DFT results

Within rev-vdW-DF2, a 3-atom Cu cluster on bare bixbyite In2O3(111) (minimum-energy configuration found, non-reacted with the surface) (remark: the same calculation in r2SCAN+rVV10 missed its lab check; rests on an intact structure that is metastable against reacting with the surface) is found to have an energy to remove one atom from the cluster as an isolated adatom of 0.48 eV.

gaseous Cu(OAc)2 was studied in PBE0-D3(BJ), where its Cu-O bond distance, center to ligand equals 1.962 Å, its intrinsic atomic orbital (IAO) charge of the central Cu atom equals 1.23 e and its Bader partial charge on the Cu centre equals 1.21 e.

Within DFT (PBEsol), YPdGa₂ [No. 63] (after r2SCAN structural relaxation, unit cell with a < c < b) is found to have a Fermi velocity averaged over the Fermi surface of 5.78 ×10⁵ m/s.

TaCp(CO)3 adsorbed on Si-terminated TaSi2(10-12) was studied in rev-vdW-DF2 (remark: the surface itself rearranges), where its nearest-neighbour Ta_ads–Si_surf distance equals 2.69 Å, its minimum Ta-Ta bond length between adsorbate and surface equals 3.28 Å, its nearest-neighbour C_ads–Ta_surf distance equals 2.08 Å, its nearest-neighbour C_ads–Si_surf distance equals 2.14 Å, its nearest-neighbour O_ads–Ta_surf distance equals 2.13 Å and its maximum Ta-C bond length within the adsorbate equals 2.66 Å.

Within a collision-limit estimate on ωB97M(2)//PBE0-D3(BJ) with Lindemann falloff, the gas-phase reaction Al(C2H5)2Cl → Al(C2H5)2 + Cl (remark: not checked against measurements) is found to have a log k upper limit (base 10, k in s⁻¹) at 300 °C and 100 Pa N₂ of -30.0.

Within HSE06 on r2SCAN geometries, a Ga atom (bonded to 4 O at 1.86 to 1.89 Å) in a-InGaZnO (In:Ga:Zn = 1:3:2) (quenched sample no. 7, free of defects) (remark: such values missed their lab check; a learned potential made the glass) is found to have a ⁷¹Ga QCC (C_Q) of -12.0 MHz.

the gas-phase dissociative ionization e⁻ + W(O)Me2 → WMe2 + O⁺ + 2 e⁻ was studied in r2SCAN-D4//ωB97X-D3(BJ) (remark: not checked against measurements; a ground state's spin is unsure), where its reaction threshold energy from thermochemistry at 0 K equals 21.42 eV.

Within transition-state theory on r2SCAN+rVV10, dicarbonyl(methylcyclopentadienyl)(nitrosyl)molybdenum adsorbed on a full inhibitor layer of acetic acid (bound by AcOH → C2H3O* + O* + ½ H2; 3.9 per nm²) on pristine Mo(110) (supercell area of 1.54 nm²) (remark: not checked against measurements; with estimated vibrations) is found to have an Arrhenius activation energy for molecular desorption (250 °C) of 0.68 eV, a log10 A (s⁻¹), molecular desorption, 250 °C of 17.9, a log10 k_des (k_des in s⁻¹) for desorption of the intact molecule at 150 °C of 9.8, a log10 k_des (k_des in s⁻¹) for desorption of the intact molecule at 250 °C of 11.4 and a log10 k_des (k_des in s⁻¹) for desorption of the intact molecule at 350 °C of 12.4.

the gas-phase reaction [GaH2Me]2 → 2 GaH2Me was studied in a collision-limit estimate on ωB97M(2)//PBE0-D3(BJ) (remark: not checked against measurements), where its log10 of the upper limit to the high-pressure-limit rate constant (s⁻¹) at 200 °C equals 6.4, its log10 of the upper limit to the high-pressure-limit rate constant (s⁻¹) at 300 °C equals 8.3 and its log10 of the upper limit to the high-pressure-limit rate constant (s⁻¹) at 400 °C equals 9.7.

Within r2SCAN ΔSCF, the tin–arsenic complex (Sn_Si–As_Si) in alpha-quartz silica (charge +1, atom: As with 4 O at 1.67 to 1.69 Å, part of the defect) (remark: such values missed their lab check) is found to have an As 3d core-level shift with respect to As_Si in the +1 charge state of -0.31 eV, an initial-state term of ΔE_B(As 3d) (reference: As on the Si site, defect charge +1) of -0.28 eV and a final-state relaxation contribution to the As 3d BE shift (reference: As on the Si sublattice at charge +1) of -0.03 eV.

Within one-shot HSE06 on r2SCAN+rVV10 orbitals and geometries, an M-phase (P21/c) Hf₀.₅Zr₀.₅O₂ (001) film with 4 layers of metal ions and vacuum on both sides (plane-by-plane Hf/Zr ordering, uncovered surfaces) (remark: not checked against measurements) is found to have a surface energy σ (mean of both faces) of 1.52 J/m2, a ΔE_tot w.r.t. the bulk P21/c phase of 629.8 meV per cation and an E(parent bulk) − E(monoclinic P21/c bulk) of 0.1 meV per cation.

Li adatom on free-standing 1L 1H-MoS₂ with a MoS6 nanopore (one Mo and all six S bonded to it absent) (saddle-point geometry for through-sheet diffusion) was studied in r2SCAN+rVV10, where its out-of-plane distance from the centre plane of the sheet equals 0.00 Å, its Bader charge on the Li atom equals 0.87 e, its Hirshfeld atomic spin moment, Li equals 0.12 μ_B, its total magnetization equals 5 μ_B, its nearest-neighbour Li–Mo distance equals 3.07 Å and its distortion energy of the sheet equals 0.03 eV.

A tungsten-for-aluminum substitution (W_Al) in niobium trialuminide [No. 139] (2b sublattice of Al, Strukturbericht D0_22) was studied in r2SCAN + defect scattering theory (remark: not checked against measurements; only the initial slope, as a whole at.% may add far less; spin-orbit coupling would change it; it's magnetic in only some functionals), where its direction-averaged residual resistivity per atomic percent in the dilute limit equals 232 μΩ cm per at.%, its a-axis residual resistivity per atomic percent in the dilute limit equals 298 μΩ cm per at.% and its specific residual resistivity along the c axis (dilute limit) equals 101 μΩ cm per at.%.

Within ωB97M-V/SMD//B3LYP-D4, the first transition state in the aqueous cleavage of the Si-N bond of Si(OH)3-NH2 (a cluster model of silicon nitride) by HF2⁻ with NH4⁺ (3 further explicit waters, etchant at 1 mol/L, its parts already together, associative path; at this point: Si-F forms) is found to have a Wiberg index of the scissile Si–N bond to the leaving group of 0.51, an IAO atomic charge at the Si centre of 1.90 e, a leaving-nitrogen IAO charge of -0.79 e and a Wiberg index for the partially formed Si-F bond of 0.17.

Ti–O bond cleavage in Ti(OH)₃-OTi(OH)₃ (a cluster model of TiO₂) by NH₃ in aqueous solution (3 additional explicit water molecules, 1 M etchant, pathway in which the metal first binds the incoming group) was studied in ωB97M-V/SMD//B3LYP-D4 (remark: this method missed its lab check; includes the metal's uptake of water; the metal may hold too few waters; forms with a further bridge, which can be much lower, were left out), where its Gibbs free energy change from the separated reactants to the product complex at 25 °C equals 37.4 kJ mol⁻¹.

The reaction GeH4 → GeH3* + H* (opening one of the surface's Si-Si bonds) on Si(100)-(2×1), with one Cl on each dimer atom (1.18 nm² cell, gas at 10 Pa) was studied in transition-state theory on r2SCAN+rVV10 (remark: this method missed its lab check on sticking probabilities; an approximate top, which may be no true saddle), where its log10(A / s⁻¹) for the reaction from the adsorbed state at 250 °C equals 11.3 and its log10 of the forward rate constant from the adsorbed state (s⁻¹) at 250 °C equals -8.8.

Within r2SCAN meta-GGA, a Zn atom (bonded to 4 O; 3.24 Å from the defect) at interstitial H (charge -1; as H on metal; nearest metals In at 1.9 Å, In at 1.9 Å, In at 3.1 Å, Zn at 3.1 Å and Zn at 3.2 Å) in amorphous indium-zinc oxide (1:2 In:Zn) (remark: such values missed their lab check; a learned potential made the glass; usually not the lowest form at this charge) is found to have a ⁶⁷Zn quadrupole coupling constant (C_Q) of -18.9 MHz and an electric-field-gradient (EFG) asymmetry η of 0.81.

Mo(NH₃)F₂/β-Mo₂N(001) (mixed Mo/N termination) was studied in rev-vdW-DF2, where its net adsorbate charge (Bader partitioning of the electron density) equals -0.46 e, its adsorption-induced work function shift Δφ for a surface area of 1.08 nm² per adsorbate equals -1.06 eV and its top harmonic vibrational frequency of the adsorbed species equals 3451 cm-1.

the gas-phase reaction InH3(C2H4) → InH3 + C2H4 was studied in a collision-limit estimate on r2SCAN-D4//PBE0-D3(BJ) (remark: not checked against measurements), where its log10 of the upper limit to the high-pressure-limit rate constant (s⁻¹) at 200 °C equals 11.6, its log10 of the upper limit to the high-pressure-limit rate constant (s⁻¹) at 300 °C equals 12.2 and its log10 of the upper limit to the high-pressure-limit rate constant (s⁻¹) at 400 °C equals 12.7.

O-site N in amorphous In-Ga mixed oxide ([In]:[Ga] = 2:1) (nearest neighbors of the original O atom: Ga (1.85 Å), In (2.17 Å), In (2.18 Å), Ga (2.23 Å)) was studied in HSE06 (relaxed in HSE06) (remark: a learned potential made the glass; not checked against measurements, and a related check on crystals missed; the RPA puts such levels lower in energy; one site in one model), where its transition level ε(1+/1-) measured down from the CBM equals 0.65 eV.

Within ωB97M-V//ωB97X-D3(BJ), the gas-phase dissociative ionization e⁻ + Rh(C5Me5)(CO) → Rh(C5Me5)⁺ + CO + 2 e⁻ (remark: not checked against measurements; a ground state's spin is unsure) is found to have a reaction threshold energy from thermochemistry at 0 K of 7.45 eV.

Within r2SCAN + T-matrix and Boltzmann transport, C on Al's site in wurtzite AlN [P63mc] (neutral, 1 unpaired electron, C relaxed off the site, averaged over directions) (remark: this method missed its lab check; leaves out scattering by the defect's spin or reorientation) is found to have a κ_L at room temperature with 1 × 10¹⁷ defects/cm³ of 344 W/mK, a phonon thermal conductivity at room temperature and a defect density of 1 × 10¹⁸ cm⁻³ of 341 W/mK, a lattice thermal conductivity (LTC) with 1 × 10^19 defects/cm^3 at room temperature of 311 W/mK, a κ_L at room temperature with 1 × 10²⁰ defects/cm³ of 196 W/mK and a lattice thermal conductivity at room temperature for a defect concentration of 1 × 10²¹ cm⁻³ of 77.6 W/mK.

the gas-phase reaction Zr(MeCp)Et3 → Zr(MeCp)Et2 + Et was studied in a collision-limit estimate on r2SCAN-D4//PBE0-D3(BJ) (remark: not checked against measurements), where its log10 of the upper limit to the high-pressure-limit rate constant (s⁻¹) at 200 °C equals -6.3, its log10 of the upper limit to the high-pressure-limit rate constant (s⁻¹) at 300 °C equals -1.7 and its log10 of the upper limit to the high-pressure-limit rate constant (s⁻¹) at 400 °C equals 1.5.

TiCpNCl3 adsorbed on N/Ti-terminated TiN(100) was studied in r2SCAN+rVV10//rev-vdW-DF2 (remark: the same calculation in rev-vdW-DF2 missed its lab check), where its E_form (ref. Ti(s), CH₄(g), HCl(g), NH₃(g), H₂(g)) equals -1.50 eV.

3C-SiC (space group F-43m) doped with 3.0×10²¹ cm⁻³ Sb occupying 6.25% of the Si sites (without spin-orbit coupling, periodic arrangement of neutral dopant atoms, undoped bulk r2SCAN cell dimensions) was studied in HSE06 on r2SCAN geometries (remark: this method missed its lab check), where its optical effective mass of the undoped host in the rigid-band approximation at the same electron concentration equals 0.402 m₀ and its unscreened plasma energy of the undoped host in the rigid-band approximation at the same electron concentration equals 3.22 eV.

Within harmonic transition-state theory on RPBE//rev-vdW-DF2, the reaction Al(N(CH3)2)2(acac)* → Al(N(CH3)2)(acac)* + N(CH3)2* on Al-terminated RuAl(100) (acac: acetylacetonate) (remark: the program warned about an electronic state) is found to have a log10 of the forward rate constant in s⁻¹ at 200 °C of 7.1, a log10 of the forward rate constant in s⁻¹ at 300 °C of 7.9, a log10 of the forward rate constant in s⁻¹ at 400 °C of 8.5, a log10 of the site-normalized backward rate constant in s⁻¹ at unit coverages, 300 °C of 7.7 and a log10 γ at 300 °C, γ = reaction probability per gas-surface collision of -4.2.

One Xe atom in phosphosilicate glass with one P to eight Si (modelled as Si32P4O74) (at one cell's bottleneck, in a ring of 11 Si, 1 P and 12 O atoms, centred 2.09 Å from the nearest atom of the undisturbed glass, closest contact Xe to O 2.76 Å) was studied in rev-vdW-DF2 on r2SCAN+rVV10 geometries (remark: not checked against measurements; the glass is a bond-switching model), where its permeation activation energy E_P (maximum along the most favorable pathway through the glass, measured from the free gas) equals 2.12 eV and its diffusion barrier (highest point on the lowest-barrier path through the glass, relative to the lowest-energy site) equals 2.40 eV.

the first transition state in the aqueous cleavage of the Si-Cl bond of Si(OSiH3)2(OH)-Cl (a cluster model of SiO2 with leftover Cl) by water (helped by HF) (3 further explicit waters, etchant at 1 mol/L, associative path; at this point: Si-O forms and H transfer) was studied in ωB97M-V/SMD//B3LYP-D4, where its Wiberg index of the scissile Si–Cl bond to the leaving group equals 0.69, its IAO atomic charge at the Si centre equals 1.77 e, its leaving-chlorine IAO charge equals -0.45 e and its Wiberg index for the partially formed Si-O bond equals 0.20.

the product complex of the gas-phase abstraction Cu(acac)2 + OH → Cu(CH3C(O)CHC(CH2)O)(acac) + H2O (triplet; acac: acetylacetonate) was studied in ωB97M-V//ωB97X-D3(BJ) (remark: not checked against measurements), where its 298 K enthalpy referenced to the isolated reactants equals -122.7 kJ mol⁻¹.

single Na atom on Se-deficient freestanding monolayer 1H-WSe₂, two neighbouring Se atoms removed from the top surface (saddle-point geometry for through-sheet diffusion) was studied in r2SCAN+rVV10, where its height relative to the layer mid-plane (negative below) equals -1.24 Å, its Bader charge on the Na atom equals 0.78 e, its Hirshfeld atomic spin moment, Na equals 0.03 μ_B, its total magnetization equals 1 μ_B, its nearest-neighbour Na–Se distance equals 2.45 Å and its nearest-neighbour Na–W distance equals 2.77 Å.

A surface Hf atom (bonded to 7 O; 2.6 Å below the surface's top heavy atom; one of 9 alike) of hydroxylated m-HfO₂(-111) with 2.3 terminal OH, 2.3 bridging OH and 2.3 H₂O per nm² was studied in r2SCAN ΔSCF on r2SCAN+rVV10 geometries (remark: its lab check passed, but had no case like this; its calibration, in a metal, may not carry over; less sure for a transition metal in a compound), where its Hf 4f7/2 binding energy (referenced to the vacuum level, calibrated to one measured line) equals 21.05 eV.

Si–Si hydrolysis of Si(SiH₃)F₂-SiH₃ (silicon cluster model, aqueous, HF-assisted) (extra explicit waters: 3, etchant: 1 M, mechanism: associative) was studied in DLPNO-CCSD(T)/CBS//B3LYP-D4 plus ωB97M-V/SMD solvation (remark: this method missed its lab check), where its Gibbs free energy change from the separated reactants to the product complex at 25 °C equals -88.3 kJ mol⁻¹.